Crystal; Space group; Functional; Isotropic Eliashberg Tc (r2SCAN) [K]
Sn3In2Pr3; Cmcm; isotropic Eliashberg theory in r²SCAN; 0.0
MgSc2O; R-3m; isotropic Eliashberg theory in r²SCAN; 0.6
Pt3Hf; Pmmn; isotropic Eliashberg theory in r²SCAN; 0.0
Zn3Ni2Sc3; P-62m; isotropic Eliashberg theory in r²SCAN; 2.3
ZnAg3Ba4; Pmm2; isotropic Eliashberg theory in r²SCAN; 0.1
rock-salt LaO; Fm-3m; isotropic Eliashberg theory in r²SCAN; 12.5
Y5AsS4; Immm; isotropic Eliashberg theory in r²SCAN; 2.0
Ga2PdY; Cmcm; isotropic Eliashberg theory in r²SCAN; 0.1